Computed values

crystal & system & theory & remark & average N-Al bond length to the surface [Å] & mean q_B of the largest adsorbed fragment of each molecule [e] & change in cell dipole moment relative to the uninhibited surface, positive with the positive end outward [e Å] \\
\hline
amorphous Al2O3 with 7.2 OH per nm² & full inhibitor layer of FC6H4NH2 (bound by FC6H4NH2 + OH* → C6H5NF* + H2O), 1.11 nm² cell, 3.6 molecules per nm² & r2SCAN+rVV10 & one patch of a glass that a learned potential made; some protons have moved; the full layer is unfavourable at 200 °C and 100 Pa; the slab has a lower form & 1.95 & -0.63 & -0.40 \\